Calculated properties

Compound, Space group, Case, Theory, Remark, Result
scandium niobate, Cmmm, -, DFT-PBEsol, -, hole mass (harmonic mean over directions) 2.072 m_e
WSeTe, P-6m2, +2% biaxial strain in the (0001) plane, PBE+D3(BJ), doubtful, hole mass (harmonic mean over directions) 0.837 m_e
SrCaTi2O6, I-42m, -2.4% biaxial strain in the (001) plane, DFT-r2SCAN, -, "hole mass (harmonic mean over directions) 1.065 m_e; energy relative to the unstrained cell 14.10 meV/atom; mean in-plane stress, positive in tension -8.396 GPa"
ordered Sc0.5Al0.5N, R3m, "+1.5% biaxial strain in (10-10), no Poisson relaxation", DFT-PBEsol, doubtful, hole mass (harmonic mean over directions) 2.168 m_e
ordered Sn0.5Si0.5O2, F-43m, -, PBEsol+U, doubtful, hole mass (harmonic mean over directions) 2.456 m_e
HfZrTi2S8, Pm, -2.4% biaxial strain in the (001) plane, DFT-PBEsol, -, "hole mass (harmonic mean over directions) 0.363 m_e; energy relative to the unstrained cell 9.607 meV/atom; mean in-plane stress, positive in tension -3.584 GPa"
MgZnO2, C2/m, -3.6% uniaxial strain along [100], PBE+D3, doubtful, hole mass (harmonic mean over directions) 0.927 m_e
AlGa2N4Sc, P3m1, (0001) in-plane biaxial strain of +1.2%, DFT (LDA), -, hole mass (harmonic mean over directions) 0.685 m_e
AgAlS2, P3m1, +2% uniaxial strain along [1-100], DFT-PBE, doubtful, hole mass (harmonic mean over directions) 0.712 m_e
barium orthostannate, Pnma, -, DFT-PBE, -, hole mass (harmonic mean over directions) 1.339 m_e
BiSb3Te6, -, "nanosheet, isotropic in-plane strain of +3%", DFT-PBE, -, "hole mass (harmonic mean over directions) 0.570 m_e; energy relative to the unstrained cell 11.57 meV/atom; mean in-plane stress, positive in tension 1.883 N/m"
BaGeHSc, P3m1, cell parameters taken from BaAlGeH, DFT-PBEsol, doubtful, hole mass (harmonic mean over directions) 1.171 m_e
Pb2HfTiO6, P4mm, +1.6% biaxial strain in the (001) plane, DFT-PBE, -, "hole mass (harmonic mean over directions) 0.583 m_e; energy relative to the unstrained cell 3.374 meV/atom; mean in-plane stress, positive in tension 2.663 GPa"
ordered Hf0.5Ti0.5O2, Cm, (010) in-plane biaxial strain of +1%, PW91, doubtful, hole mass (harmonic mean over directions) 5.001 m_e
Ga2TeSe, P3m1, -2.4% biaxial strain in the (0001) plane, PBE+D3(BJ), -, "hole mass (harmonic mean over directions) 0.288 m_e; energy relative to the unstrained cell 10.11 meV/atom; mean in-plane stress, positive in tension -2.507 GPa"
monoclinic ZrO2, P21/c, +1.6% biaxial strain in the (010) plane, GLLB-SC, doubtful, hole mass (harmonic mean over directions) 3.732 m_e